Computed values

Q: What does PBE0-D3(BJ) give for gaseous PtI3?
A: The electric dipole moment is 0.51 D, the ε$_{HOMO}$ is -7.13 eV, the calculated frontier orbital energy gap is 1.98 eV, the ZPVE is 4.4 kJ mol⁻¹, the standard molar entropy at 298 K is 403 J/(mol K) and the harmonic wavenumber of the strongest infrared band is 233 cm-1.

Task: estimate the HSE06 on r2SCAN geometries result for a Zn atom (bonded to 4 O; 3.81 Å from the defect) at interstitial H (charge -1; as H on metal; nearest metals Zn at 1.7 Å, In at 1.9 Å, Zn at 2.8 Å, Zn at 2.9 Å and Zn at 3.2 Å) in amorphous indium gallium zinc oxide with an atomic ratio of In:Ga:Zn = 1:3:6 (remark: such values missed their lab check; a learned potential made the glass; usually not the lowest form at this charge).
Answer: ⁶⁷Zn C_Q 19.8 MHz

Task: estimate the ωB97M-V/SMD//B3LYP-D4 with no outer waters result for the aqueous [Ni(C$_{3}$H$_{3}$NS)(H$_{2}$O)$_{5}$]²⁺ ion (octahedral, triplet, ligand bound by 1 ring N; ligand, in any protonation state: thiazole).
Answer: IAO-derived charge on the nickel atom 1.40 e, intrinsic atomic orbital charge on the thiazole ligand 0.13 e, average IAO charge per water ligand 0.09 e, charge of the most positive hydrogen atom in the intrinsic atomic orbital basis 0.434 e and N$_{α}$ − N$_{β}$ on Ni 1.77

Task: estimate the r2SCAN+rVV10 result for the reaction Br(g) → Br(surface) on Al(111) + 1.2 Br/nm² (adsorbed on the bare surface) (0.83 nm² surface cell) (remark: this method missed its lab check).
Answer: coverage-averaged reaction energy, 0 → this coverage -3.06 eV

Task: estimate the rev-vdW-DF2//r2SCAN+rVV10 result for the reaction RuCpEt(CO)2 → Ru(C5H5)(CO)2* + Et* (RuCpEt(CO)2 = dicarbonyl(cyclopentadienyl)(ethyl)ruthenium) on bare Pt(111) (1.07 nm² cell) (remark: r2SCAN+rVV10 missed its lab check on barriers; a lower path may exist; its electronic state is in doubt).
Answer: energy barrier with respect to the adsorbed state 0.91 eV and apparent barrier (transition state vs. separated reactants) -1.22 eV

Q: What does PBEsol give for wurtzite AlN with Mg on 16.7% of the cation sites and Ta on 8.33% of the cation sites ((0001) film at -2% biaxial strain, one quasi-random Al36Mg8Ta4N48 cell, lowest unconstrained path found for polarization reversal in 48 formula units) (remark: not checked against measurements)?
A: The activation barrier for ferroelectric switching is 87.4 meV per formula unit.

Q: What does CCSD(T)//ωB97X-D3(BJ) give for the reaction SbF$_{2}$Br(g) + e⁻ → SbFBr⁻(g) + F(g) (remark: not checked against measurements; a ground state's spin is unsure)?
A: The thermochemical onset at 0 K is 3.09 eV.

Q: What does r2SCAN+rVV10 give for a surface Ru atom (bonded to H and 9 Ru, and to C of the adsorbate; level with the adsorbate-free surface's top heavy atom) beside reacted EtI (split into C2H5 (on Ru) and I (on Ru)) on clean Ru(0001) surface (θ = 0.99 nm⁻²) (remark: other products may be lower)?
A: The bonded Ru–H distance is 1.91 Å, the Ru-Ru bond length (min) is 2.59 Å, the upper end of the Ru–Ru bond-length range is 2.73 Å and the Ru(surface)-C(adsorbate) bond distance is 2.36 Å.

Task: estimate the HSE06 on r2SCAN geometries result for an In atom (bonded to 4 O; 3.01 Å from the defect) at an O vacancy holding one H (charge -1; as H on metal; the missing O was bonded to 3 In; nearest metals In at 1.5 Å, In at 2.2 Å, Ga at 2.5 Å, In at 2.7 Å and In at 3.5 Å) in amorphous indium gallium zinc oxide with an atomic ratio of In:Ga:Zn = 3:1:2 (remark: such values missed their lab check, which had only other elements; a learned potential made the glass; it may ionize in a larger cell; metals trap two of the electrons, and in HSE06 such forms are almost never as stable as charge +1; includes a lasting rearrangement of the glass).
Answer: C_Q (e²qQ/h) of ¹¹⁵In 254 MHz

Task: estimate the HSE06-D3(BJ)//r2SCAN+rVV10 result for the etch step *In + *OH + HF(g) + H2O(g) → *In-F + H2O(g) + H2O(g) (HF turning OH into H2O, with H2O as the proton's relay, with its F going to In) on amorphous InGaZnO$_{4}$ surface bearing 6.9 OH per square nanometre (1.16 nm² surface cell) (remark: not checked against measurements; a barrierless path may exist; a higher saddle may lie on the way; one patch of a glass that a learned potential made; the saddle covers only a later part of the step; the surface is metastable, as it has a lower form).
Answer: reaction barrier with respect to the adsorbed reactant 0.21 eV, energy of the transition state relative to the isolated reactants -1.50 eV and overall activation barrier including product desorption (maximum energy increase from any state to a subsequent one) 1.26 eV

Task: estimate the optB88-vdW//rev-vdW-DF2 result for SiClF adsorption on Ni-terminated δ-Ni$_{2}$Si(100), axes ordered b < a < c (remark: the same calculation in rev-vdW-DF2 missed its lab check).
Answer: formation energy with HF(g), SiH$_{4}$(g), HCl(g) and H$_{2}$(g) as reference species -3.13 eV

Task: estimate the HSE06 (relaxed in HSE06) result for H_i defect in amorphous In-Zn oxide, cation ratio In:Zn = 1:2 (sample #3, 156 atoms) (remark: a learned potential made the glass; not checked against measurements; the RPA puts such levels lower in energy).
Answer: conduction band minimum minus the (+1/-1) transition level from the lowest formation energy over sites in each charge state (only the hydride included for -1) -1.04 eV and depth of the thermodynamic transition level ε(+1/-1) below the CBM, using the most stable site for each charge -0.61 eV

Task: estimate the r2SCAN+rVV10 on rev-vdW-DF2 geometries result for one Ti atom on free-standing monolayer 1H-NbS2 with one S vacancy in the upper face (remark: this method missed its lab check; noisy, as this method makes the sheet falsely magnetic).
Answer: E$_{sheet}$ + E$_{free}$ atom − E$_{sheet}$+atom at the most stable site 5.93 eV, saddle-point energy for permeation relative to the free atom -3.82 eV, most favorable site energy, adatom on the perfect sheet as reference 0.22 eV and E$_{TS}$ for penetration vs. adatom on the pristine sheet 2.34 eV

Q: What does LAK on r2SCAN geometries give for an O atom (bonded to 3 In; 2.88 Å from the defect) at interstitial H (charge -1; as H on metal; nearest metals Zn at 1.6 Å, In at 2.1 Å, In at 2.3 Å, Zn at 2.6 Å and Zn at 3.1 Å) in amorphous In-Zn mixed oxide with a molar In-to-Zn ratio of 1:1 (remark: such values missed their lab check; a learned potential made the glass; usually not the lowest form at this charge; includes a lasting rearrangement of the glass)?
A: The nuclear quadrupole coupling constant C_Q of ¹⁷O is 3.95 MHz.

Task: estimate the TASK on r2SCAN+rVV10 geometries result for a polar Pca2_1 Hf$_{0.5}$Zr$_{0.5}$O$_{2}$(111) slab between the (0001) faces of two ruthenium electrodes shorted together (6 cation layers, ordered alloy, hcp Ru strained to match the film, abrupt interfaces, single domain, P referenced to cubic fluorite, 1/4 extra O per outermost cation at the top interface, P pointing away from that interface) (remark: the same calculation in HSE06 missed its lab check).
Answer: electron barrier height for polarization directed away from the interface 2.26 eV, Schottky barrier for electrons Φ$_{Bn}$ (P toward the contact) 2.42 eV, hole barrier height for polarization directed away from the interface 3.05 eV and E$_{F}$ − E$_{V}$ at the interface that the polarisation points towards 2.89 eV

Task: estimate the harmonic transition-state theory on rev-vdW-DF2 result for dissociation of adsorbed H$_{2}$O into OH* and H* on Al-terminated θ-CuAl$_{2}$(001) (remark: this method missed its lab check on barriers).
Answer: log10 of the rate constant of the forward reaction in s⁻¹ at 200 °C 10.9, log10 of the rate constant of the forward reaction in s⁻¹ at 300 °C 11.2, log10 of the rate constant of the forward reaction in s⁻¹ at 400 °C 11.4, log₁₀(k_−1/s⁻¹), reverse step, per site with θ = 1 for each reacting adsorbate, T = 300 °C 2.0 and log10 of the reaction probability per incident gas molecule at 300 °C -0.1

Task: estimate the rev-vdW-DF2//r2SCAN+rVV10 result for the reaction O-H* + WCl5 → O-WCl4* + HCl at a full inhibitor layer of bis(dimethylamino)dimethylsilane (bound by SiMe2(NMe2)2 + H* → SiC4H12N* + C2H7N; 2.1 per nm²), less one molecule per cell, on a-SiO$_{2}$ slab with 4.1 surface OH per nm² (1.45 nm² supercell) (remark: not checked against measurements; one patch of a glass that a learned potential made; the reference layer relaxed to a lower form; the slab has a lower form).
Answer: apparent barrier (transition state vs. separated reactants) 0.24 eV, energy barrier with respect to the adsorbed state 1.04 eV, change in transition-state energy due to the inhibitor (inhibited − uninhibited, most favorable site on each) 0.59 eV, energy of the adsorbed products relative to the separated reactants -0.23 eV and overall energy change of reaction from isolated reactants to isolated products -0.12 eV

Q: What does r2SCAN give for Al$_\text{C}$–As$_\text{C}$ in diamond (C) (lowest formation energy configuration for each q) (remark: the pair may not be bound)?
A: The minimum principal component of the elastic dipole tensor for q = 0 (positive = expansive) is 45.4 eV, the intermediate eigenvalue of the elastic dipole tensor in charge state 0 (positive for lattice expansion) is 63.7 eV and the largest principal value of the elastic dipole tensor in charge state 0 (positive for lattice expansion) is 63.7 eV.

Task: estimate the r2SCAN+SOC + Boltzmann transport with a constant relaxation time result for Lu$_{5}$Ge$_{3}$ in P6$_{3}$/mcm, hexagonal (r²SCAN geometry) (remark: the same calculation in r2SCAN missed its lab check on Hall coefficients for a constant mean free path).
Answer: low-field Hall coefficient R$_{0}$ for H ∥ a at T = 295 K -20.4 ×10⁻¹⁰ m³/C, ordinary part of the weak-field Hall coefficient at 295 K for H//c (R$_{H}$ < 0 if electron-like) -26.2 ×10⁻¹⁰ m³/C and directionally averaged low-field Hall coefficient R$_{0}$ at T = 295 K -22.3 ×10⁻¹⁰ m³/C

Q: What does HSE06-D3//r2SCAN+rVV10 give for SiH$_{2}$Cl$_{2}$ adsorbed on silicon (100)-(2×1) with one NH$_{2}$ and one H on every dimer, the NH$_{2}$ groups lined up on the same side of the row (coverage 0.85 per nm², reacted: split into SiNH4Cl (with NH2 from the surface, unbound) and Cl (on Si), 1 Si-Cl bond opened) (remark: not checked against measurements; other products may be lower)?
A: The E$_{ads}$ for reactive adsorption from the gas phase (negative if exothermic) is -0.85 eV.

Q: What does HSE06 on r2SCAN geometries give for an O atom (neighbours Zn at 2.08 Å (which has 4 O), Zn at 2.14 Å (4 O), In at 2.14 Å (5 O), Zn at 2.18 Å (5 O), In at 2.21 Å (4 O); 2.56 Å from the defect) at an O vacancy holding one H (charge +1; as H on metal; the missing O was bonded to 2 In and 2 Zn; nearest metals Zn at 1.8 Å, In at 2.2 Å, In at 2.4 Å, Zn at 2.6 Å and Zn at 3.0 Å) in amorphous In-Zn oxide (In:Zn = 1:3) (remark: such values missed their lab check; a learned potential made the glass)?
A: The nuclear quadrupole coupling constant C_Q of ¹⁷O is 1.16 MHz and the quadrupolar asymmetry parameter η$_{Q}$ is 0.78.

Task: estimate the RPBE result for the (1 0 11)[010] symmetric tilt GB in C11b-structured WSi$_{2}$ (remark: not checked against measurements).
Answer: W$_{sep}$ 3.00 J/m^2

Task: estimate the harmonic transition-state theory on optB88-vdW//rev-vdW-DF2 result for the reaction SiH3OC(CH3)(CHC(CH3)(O))* → SiH2OC(CH3)(CHC(CH3)(O))* + H* on Ni(111) (remark: the same calculation in rev-vdW-DF2 missed its lab check on barriers; a lower, chelated state may have been missed; it probably has a faster way to split; no saddle was found on the path; further bonds break past the saddle).
Answer: log10 of the rate constant of the forward reaction in s⁻¹ at 200 °C 13.0, log10 of the rate constant of the forward reaction in s⁻¹ at 300 °C 13.1 and log10 of the rate constant of the forward reaction in s⁻¹ at 400 °C 13.1

Task: estimate the r2SCAN+rVV10 result for vacancy-compensated antipolar Pbca-ZrO$_{2}$ (12.5 cation% Al, 6.25 cation% Si, 3.12% of O sites vacant) (stress-free, Zr$_{26}$Al$_{4}$Si$_{2}$O$_{62}$ SQS supercell, one configuration).
Answer: effective coordination number of Al 5.5, average length of bonds to Al 1.935 Å, effective coordination number of Zr 6.5, average length of bonds to Zr 2.135 Å, effective coordination number of Si 4.2 and average length of bonds to Si 1.680 Å